Computed values

PBEsol gives CrW3CN3 [P3m1] a calculated E$_{g}$ of 0.00 eV.

HSE06 predicts that Hf1 N8 Si5 [#216] has a calculated E$_{g}$ of 4.54 eV.

GFN1-xTB (tight binding) predicts that C3 Ge2 [#160] ((0001) in-plane biaxial strain of -3%, no out-of-plane cell relaxation) has a calculated E$_{g}$ of 0.00 eV.

PBEsol gives Si5 Sn1 [#38] a calculated E$_{g}$ of 0.00 eV.